Simulation summary

- interstitial O near the interface of SiO2 on 4H-SiC(11-20), 0.8 Å into the amorphous SiO2 from interface 1, bonded to 2 Si at charge 0, bonded to 2 Si at charge -2: HISS (remark: one site in one model; includes a wider rearrangement of the stack; the defect moves or rebonds away from this site; not converged with the cell's size; its depth differs with its charge; the same calculation in HSE06 missed its lab check) thermodynamic charge-state transition energy (0/-2) measured from the valence band top of 4H-SiC 2.60 eV